Task: estimate the DFT-PBE result for Ag6TeSe5 (space group P3m1) (under biaxial strain of -4.5% in the (0001) plane).
Answer: out-of-plane strain normal to (0001) 3.568 %

Task: estimate the DFT-PBE result for β-silicon nitride (under biaxial strain of +0.75% in the (0001) plane).
Answer: out-of-plane strain normal to (0001) -0.286 %

Task: estimate the rev-vdW-DF2 result for Si3C2 (space group R3m) (under biaxial strain of -3% in the (0001) plane).
Answer: out-of-plane strain normal to (0001) 2.009 %

Q: What does DFT-PBEsol give for ZnCdSe2 (space group R3m) (under biaxial strain of +3% in the (0001) plane)?
A: The out-of-plane strain normal to (0001) is -2.244 %.

Q: What does PBE+D3(BJ) give for SbVS4 (space group P3m1) (-1% biaxial strain in the (0001) plane)?
A: The out-of-plane strain normal to (0001) is 0.667 %.

Q: What does PBE+D3(BJ) give for Sn3Se4Te2 (space group P-3m1) (-1% biaxial strain in the (0001) plane)?
A: The out-of-plane strain normal to (0001) is 1.165 %.

Q: What does PBE+D3(BJ) give for 3R-MoSSe (space group R3m) (+1% biaxial strain in the (0001) plane)?
A: The out-of-plane strain normal to (0001) is -0.572 %.

Task: estimate the DFT-PBEsol result for Pt2Si (space group P-62m) (-2.4% biaxial strain in the (0001) plane).
Answer: out-of-plane strain normal to (0001) 3.855 %

Q: What does DFT-PBEsol give for WZrC2 (space group P-6m2) (under biaxial strain of -1.2% in the (0001) plane)?
A: The out-of-plane strain normal to (0001) is 0.463 %.

Task: estimate the PBE+D3(BJ) result for W2SeTe3 (space group P3m1) (under biaxial strain of -2.4% in the (0001) plane).
Answer: out-of-plane strain normal to (0001) 1.046 %

Q: What does DFT (r2SCAN) give for Co6MoTi (space group P-6m2) (under biaxial strain of +1.2% in the (0001) plane)?
A: The out-of-plane strain normal to (0001) is -0.690 %.

Task: estimate the DFT-PBE result for TaNbC2 (space group P-6m2) (+1.5% biaxial strain in the (0001) plane).
Answer: out-of-plane strain normal to (0001) -0.561 %

Task: estimate the DFT-PBEsol result for Sn2AlInO6 (space group R3) (under biaxial strain of -1% in the (0001) plane).
Answer: out-of-plane strain normal to (0001) 1.081 %

Task: estimate the rev-vdW-DF2 result for Ge2BiSbTe5 (space group R3m) (under biaxial strain of -1% in the (0001) plane).
Answer: out-of-plane strain normal to (0001) 0.829 %

Q: What does DFT-PBE give for PdPtSi (space group P-62m) (under biaxial strain of -1% in the (0001) plane)?
A: The out-of-plane strain normal to (0001) is 1.521 %.

Task: estimate the DFT-PBEsol result for Ni3Pd4 (space group R-3m) (under biaxial strain of +3% in the (0001) plane).
Answer: out-of-plane strain normal to (0001) -2.278 %